formula, system, functional, d(Cu–N) at the TS (bond formed) [Å], "TS bond distance H-O, shorter of the two bonds formed in the reaction [Å]", "TS bond distance H-O, longer of the two bonds formed in the reaction [Å]", d(N–H) at the TS (bond cleaved) [Å], d(O–H) at the TS (bond cleaved) [Å], "transition-state interatomic distance of the Cu–O bond broken in the reaction, smaller of two values [Å]"
SiO2(101) surface (α-cristobalite) bearing 4.9 OH/nm² as single silanols, "reaction O-Cu(hfac)* + N2H4 → O-Cu(NHNH2)* + Hhfac (co-reactant's ligand exchange; following O-H* + Cu(hfac)2 → O-Cu(hfac)* + Hhfac; the grafted Cu is bonded to one O of the surface), surface supercell of 1.63 nm²", r2SCAN+rVV10, 1.89, 1.06, 1.07, 1.50, 1.42, 1.92